First-principles data

Within r²SCAN on HSE06 geometries, Mn on Ga's site next to a vacancy of N in wurtzite GaN (P63mc) (charge +1, spin 2, about Cs symmetry, nucleus: N with 1 Mn at 1.93 Å and 3 Ga at 1.98 Å, 1.93 Å from the atom with the most spin) is found to have a ¹⁴N quadrupole coupling constant e²qQ/h of 1.02 MHz and a N↑ − N↓ in the atom's Voronoi cell of -0.049 electrons.